First-principles data

Task: estimate the DFT-PBEsol result for substitutional Li on the Au site (Li_Au) (site 2 of 3) in orthorhombic ZnAu5Pd2 (No. 55) (10% Li).
Answer: density of states within about 0.4 eV of the Fermi energy 0.268 states/eV per atom

Q: What does DFT-PBEsol give for the (010) facet of monoclinic NbYO4 (No. 13) (5.4 Å film)?
A: The EA is 3.1 eV.

Task: estimate the DFT-PBEsol result for the (010) surface of WRuO4 (Cmmm) (10.3 Å film).
Answer: density of states within about 0.2 eV of the Fermi energy 0.444 states/eV per atom

Q: What does hybrid DFT (HSE06) give for substitutional vanadium on the Nb site in tetragonal NbNaCs2OF5 (No. 107) (1 in 4)?
A: The density of states within about 0.4 eV of the Fermi energy is 0.000 states/eV per atom and the highest spin magnetic moment among all atomic sites is 0.809 Bohr magnetons.

Task: estimate the hybrid DFT (HSE06) result for orthorhombic Mn2SrSiGe (No. 63).
Answer: formation energy per atom -0.4 eV atom⁻¹

Q: What does hybrid DFT (HSE06) give for a (11-20) thin film of AlAg2Ba (about 11 Å thick (on the ordered crystal's own axes))?
A: The density of states within about 0.2 eV of the Fermi energy is 0.637 states/eV per atom.

Task: estimate the DFT (LDA) result for substitutional Ti on the Hf site (Ti_Hf) in cubic V4ZrHf (No. 216) (1 in 4) (remark: doubtful: it includes the strain energy of another functional's geometry).
Answer: substitution energy 0.2 eV

Task: estimate the hybrid DFT (HSE06) result for neutral H in an interstitial position (H_i) in tetragonal AgSrO2 (No. 123) (32-atom cell).
Answer: density of states within about 0.4 eV of the Fermi energy 0.098 states/eV per atom

Q: What does hybrid DFT (HSE06) give for the (010) facet of monoclinic Ga4InNAs4 (No. 8) (7.8 Å film)?
A: The theoretical Eg is 1.8 eV.

Task: estimate the MACE-MPA-0 (machine-learned potential) result for monoclinic Co2Fe3Mn9Ge2 (No. 6).
Answer: average volume per atom 12 Å^3/atom

Task: estimate the hybrid DFT (HSE06) result for substitutional Ni on the Cu site (Ni_Cu) (3-fold site) in triclinic Cu4Ba3Sb4 (No. 2) (1 in 12).
Answer: density of states within about 0.4 eV of the Fermi energy 0.143 states/eV per atom

Task: estimate the HLE16 result for the (11-20) surface of KCuTe (P-6m2) (11.0 Å film).
Answer: ionisation energy 5.0 eV

Task: estimate the DFT-PBEsol result for monoclinic Mg2Sb3As (No. 8).
Answer: formation energy per atom -0.2 eV atom⁻¹

Task: estimate the PET-OMAD-S (machine-learned potential) result for the (10-10) facet of rhombohedral NbTa2P3 (No. 155) (4.9 Å film).
Answer: surface energy γ 2.4 J m-2

Task: estimate the DFT (r2SCAN) result for orthorhombic Pt2WGe3 (No. 26).
Answer: density of states within about 0.4 eV of the Fermi energy 0.220 states/eV per atom

Task: estimate the DFT (r2SCAN) result for substitutional Bi on the Te site (Bi_Te) in rhombohedral Ge2SeTe (No. 160) (1 in 7).
Answer: substitution energy 1.0 eV

Task: estimate the SevenNet-l3i5 (machine-learned potential) result for a neutral Sb vacancy defect (v_Sb) in trigonal Al2Ga2P3Sb (No. 156) (32-atom cell, from the pure elements).
Answer: formation enthalpy 1.5 eV

Task: estimate the hybrid DFT (HSE06) result for a neutral Ga-on-Al antisite (site 4 of 4) in GaAl4B3N8 (Cm) (32-atom cell).
Answer: theoretical max. energy gap near EF 5.494 eV and theoretical electronic gap between occupied and empty levels 5.494 eV

Task: estimate the revTPSS result for ZnCdAs8 (P-1) (remark: doubtful: it includes the strain energy of another functional's geometry).
Answer: CdAs4–ZnAs4 mixing energy (P21/c endmembers as reference) 2.889 meV atom⁻¹

Q: What does DFT (r2SCAN) give for the (11-20) facet of rhombohedral TaTlF6 (No. 166) (3.9 Å film)?
A: The EA is 3.2 eV.

Q: What does M08-HX give for tetragonal Rb2TeAt6 (No. 87)?
A: The theoretical max. energy gap near EF is 3.889 eV and the theoretical electronic gap between occupied and empty levels is 3.889 eV.

Task: estimate the hybrid DFT (HSE06) result for a neutral Mg-on-Sc antisite defect (Mg_Sc) (site 1 of 2) in rhombohedral Sc2MgGeO6 (No. 146) (40-atom cell).
Answer: theoretical max. energy gap near EF 5.726 eV, theoretical electronic gap between occupied and empty levels 0.155 eV, M_tot per cell 1 Bohr magnetons and highest spin magnetic moment among all atomic sites 0.181 Bohr magnetons

Task: estimate the r2SCAN+rVV10 result for substitutional Mn on the Cu site (Mn_Cu) in hexagonal CuY3GeSe7 (No. 173) (1 in 4) (remark: doubtful: the moment doesn't fit the electron count, so bands are partly filled on this k-mesh).
Answer: M_tot per cell 4.5 Bohr magnetons and highest spin magnetic moment among all atomic sites 4.316 Bohr magnetons

Task: estimate the PET-MAD-S 1.6 (machine-learned potential) result for the (100) facet of monoclinic MoV6 (No. 12) (13.3 Å film).
Answer: surface energy γ 3.1 J m-2

Q: What does r2SCAN+D3(BJ) give for the (110) facet of orthorhombic RbPS3 (No. 71) (5.4 Å film)?
A: The EA is 3.0 eV.

Q: What does PET-MAD-S 1.6 (machine-learned potential) give for CaLa4Y (P4/mmm)?
A: The VRH shear modulus G is 7.67 GPa, the modulus of elasticity (Hill average) is 20.68 GPa, the second-order elastic constant C11 is 43.87 GPa, the second-order elastic constant C12 is 9.68 GPa, the second-order elastic constant C13 is 20.71 GPa and the second-order elastic constant C33 is 22.16 GPa.

Q: What does rev-vdW-DF2 give for an isolated sheet of monoclinic SnTiSSe3 (No. 6) (1 layer)?
A: The formation energy per atom is -0.7 eV atom⁻¹.

Task: estimate the hybrid DFT (HSE06) result for substitutional Hg on the Ag site (Hg_Ag) in orthorhombic CdAg2Ca5 (No. 69) (1 in 8).
Answer: substitution energy -0.6 eV

Task: estimate the r2SCAN+SOC result for a neutral S vacancy (next to 2 Mo and 1 Ta) in a sheet of TaMo2S6 (27-atom cell).
Answer: density of states within about 0.4 eV of the Fermi energy 0.244 states/eV per atom

Q: What does PBEsol+SOC give for tetragonal MnCaAsH (No. 129)?
A: The magnetic moment is 0.4 μ_B/atom.

Task: estimate the DFT-PBEsol result for the (11-20) facet of hexagonal La2O2S (4.0 Å film).
Answer: EA 1.8 eV

Q: What does DFT (r2SCAN) give for the (110) facet of monoclinic MgSr8Ba2 (No. 12) (18.2 Å film)?
A: The surface energy γ is 0.4 J m-2.